{"formula": "CH3CH2CHC(ads) on Ru(10-11)", "xc": "rev-vdW-DF2", "minimum adsorbate–surface C–Ru distance [Å]": 2.11, "r_max(C–C), adsorbate-internal bonds [Å]": 1.53}